In2Al (I4/mcm, #140)
functional: rev-vdW-DF2
energy of formation: 0.08 eV per atom

Sr2Mg3O5 (Immm, #71)
functional: DFT (PBEsol)
remark: doubtful
hole mass (harmonic mean over directions): 0.798 m_e